| Compound | System | Functional | Remark | Core-level Si 2p binding-energy shift (relative to the mean line inside the Si) [eV] | Initial-state part of the Si 2p shift (relative to the mean line inside the Si) [eV] | Final-state (screening) part of the Si 2p shift (relative to the mean line inside the Si) [eV] |
|---|---|---|---|---|---|---|
| nitrided Si(110)/SiO2 stack | Si atom (bonded to 1 H at 1.49 Å and 3 Si at 2.34 to 2.37 Å; 0.7 Å into the Si from the interface) in a stack | PBEsol ΔSCF on HSE06 geometries | atoms' shifts narrowly missed their lab check; one small model of the interface; the frozen core made Si's shifts 12% too large in test molecules | -0.09 | -0.41 | 0.32 |